DFT results

We ran DFT (r2SCAN) on interstitial N in luzonite Ga3AlAs4 (P-43m) (an ordered alloy) (remark: this charge state isn't settled) and found that its d_min(N–As), q = +1 is 1.77 Å.